First-principles data

We ran TASK on ReO3-type CaZrF₆ and found that its calculated band gap is 8.65 eV.